DFT results

Formula, Symmetry, Theory, net magnetization [Bohr magnetons per atom]
monoclinic As2K3LaO8, P21, r2SCAN, 0.00